Simulation summary

Sr2Ca2Mg2P2BiSb (Cm) by r2SCAN -> density 3.986 g cm⁻³, average distance from each atom to its closest neighbor 2.810 Å, lattice parameter along the a axis 16.86 Å, cell parameter along the b axis 4.444 Å, c lattice constant 7.746 Å, conventional-cell β 90.36 degrees
VTa2MoC2 (Pm) by r2SCAN -> density 11.57 g cm⁻³, average distance from each atom to its closest neighbor 2.090 Å, lattice parameter along the a axis 4.769 Å, cell parameter along the b axis 3.053 Å, c lattice constant 5.253 Å, conventional-cell β 91.40 degrees
PbTi2 (P6_3/mmc) by r2SCAN -> density 8.841 g cm⁻³, average distance from each atom to its closest neighbor 2.798 Å, lattice parameter along the a axis 4.805 Å, c lattice constant 5.691 Å, average distance from the Pb site to its 11 nearest neighbors 2.975 Å
AuCsS (Cmcm) by PBEsol -> density 6.187 g cm⁻³, average distance from each atom to its closest neighbor 2.707 Å, lattice parameter along the a axis 6.930 Å, cell parameter along the b axis 8.441 Å, c lattice constant 6.642 Å, average distance from the Cs site to its 13 nearest neighbors 3.770 Å
Zn2Sn2AsBi3 (C2) by r2SCAN -> density 6.926 g cm⁻³, average distance from each atom to its closest neighbor 2.611 Å, lattice parameter along the a axis 14.20 Å, cell parameter along the b axis 6.367 Å, c lattice constant 6.315 Å, conventional-cell β 116.0 degrees
ZrCaSb (P4/nmm) by r2SCAN -> density 5.233 g cm⁻³, average distance from each atom to its closest neighbor 3.108 Å, lattice parameter along the a axis 4.394 Å, c lattice constant 8.319 Å, average distance from the Zr site to its 8 nearest neighbors 3.088 Å
Cd5ZnMgO7 (Cm) by r2SCAN -> density 6.101 g cm⁻³, average distance from each atom to its closest neighbor 2.065 Å, lattice parameter along the a axis 24.95 Å, cell parameter along the b axis 3.440 Å, c lattice constant 4.940 Å, conventional-cell β 101.4 degrees
Nb2BP (P6_3/mmc) by r2SCAN -> density 6.665 g cm⁻³, average distance from each atom to its closest neighbor 2.361 Å, lattice parameter along the a axis 3.348 Å, c lattice constant 11.68 Å, average distance from the P site to its 6 nearest neighbors 2.567 Å
CuZrTi (I4mm) by r2SCAN -> density 6.517 g cm⁻³, average distance from each atom to its closest neighbor 2.723 Å, lattice parameter along the a axis 3.077 Å, c lattice constant 10.91 Å, average distance from the Zr site to its 10 nearest neighbors 2.978 Å
TiAl6 (C2/m) by r2SCAN -> density 3.079 g cm⁻³, average distance from each atom to its closest neighbor 2.764 Å, lattice parameter along the a axis 9.563 Å, cell parameter along the b axis 2.838 Å, c lattice constant 8.425 Å, conventional-cell β 98.22 degrees
ordered Zn0.75Hg0.25Sn2 (Pm-3m) by r2SCAN -> density 7.187 g cm⁻³, average distance from each atom to its closest neighbor 2.914 Å, lattice parameter along the a axis 6.776 Å, average distance from the Hg site to its 8 nearest neighbors 3.032 Å
Ga3Zn3Sb2AsS3 (Cm) by r2SCAN -> density 4.863 g cm⁻³, average distance from each atom to its closest neighbor 2.413 Å, lattice parameter along the a axis 7.024 Å, cell parameter along the b axis 12.17 Å, c lattice constant 6.954 Å, conventional-cell β 109.6 degrees